trigonal Nb2TiGeC4 [P3m1] / HSEsol+SOC / mean density of states in a window of roughly ±0.2 eV centred on E_F 0.199 states/eV per atom
C15 UIr2 / HSE03 / mean density of states in a window of roughly ±0.2 eV centred on E_F 0.884 states/eV per atom / spin polarization near the Fermi level 1.45 % / largest local spin magnetic moment μ_spin 1.831 Bohr magnetons